Calculated properties

Formula & Symmetry & Case & Method & Remark & Result \\
\hline
NbHfS3Te & P3m1 & -1.5% uniaxial strain along [1-100] & r2SCAN+rVV10 & - & electronic density of states near the Fermi level (within about 0.2 eV) 0.511 states/eV per atom; E(ε) − E(0) 2.124 meV per atom; uniaxial tensile stress (negative in compression) -1.821 GPa \\
Mo4Ta2C3 & C2/m & -1.6% biaxial strain in the (001) plane & r2SCAN & - & electronic density of states near the Fermi level (within about 0.2 eV) 0.402 states/eV per atom; E(ε) − E(0) 10.33 meV per atom; mean in-plane normal stress in the tension-positive convention -8.348 GPa \\
PtCeSi & I41md & at 1.5 GPa & rVV10+SOC & - & electronic density of states near the Fermi level (within about 0.2 eV) 2.141 states/eV per atom \\
Pt2Ni3Pb4 & P3m1 & - & r2SCAN+rVV10 & - & electronic density of states near the Fermi level (within about 0.2 eV) 0.486 states/eV per atom \\
Ni3Zr2Si4 & P-3m1 & - & SCAN & doubtful: the average over energy may be far from the value at the Fermi level itself, and can even change the other way & electronic density of states near the Fermi level (within about 0.2 eV) 0.382 states/eV per atom \\
CoFe5 & Amm2 & +2.4% uniaxial strain along [100] & HSE06 & - & electronic density of states near the Fermi level (within about 0.2 eV) 0.418 states/eV per atom; spin polarization around the Fermi energy -51.39 %; largest on-site spin moment 2.948 Bohr magnetons \\
Hf6Si2BC & C2/m & - & TM & - & electronic density of states near the Fermi level (within about 0.2 eV) 0.528 states/eV per atom \\
TiVCr & Imma & on the lattice of TiTaCr & r2SCAN & - & electronic density of states near the Fermi level (within about 0.2 eV) 1.140 states/eV per atom; isotropic shear modulus μ (Hill approximation) 39.40 GPa; E_Hill 106.6 GPa; Poisson's ratio (Hill) 0.353; longitudinal sound velocity vl (polycrystalline) 5.629 km/s; transverse acoustic velocity vT in polycrystalline form 2.682 km/s \\
Rh2Eu & Fd-3m & -3.6% biaxial strain in the (001) plane, other dimensions held & HSE06 & - & electronic density of states near the Fermi level (within about 0.2 eV) 0.532 states/eV per atom; spin polarization around the Fermi energy 35.30 %; largest on-site spin moment 6.908 Bohr magnetons \\
Ag3Nb & P4/nmm & -1.5% uniaxial strain along [001] & r2SCAN+rVV10 & - & electronic density of states near the Fermi level (within about 0.2 eV) 0.425 states/eV per atom; E(ε) − E(0) 1.387 meV per atom; uniaxial tensile stress (negative in compression) -1.614 GPa \\
ZrWS2Se2 & P3m1 & - & LDA & - & electronic density of states near the Fermi level (within about 0.2 eV) 0.309 states/eV per atom \\
InCu2AuCo2 & P3m1 & at 16 GPa & WC & - & electronic density of states near the Fermi level (within about 0.2 eV) 0.959 states/eV per atom; spin polarization around the Fermi energy -52.06 %; largest on-site spin moment 0.927 Bohr magnetons \\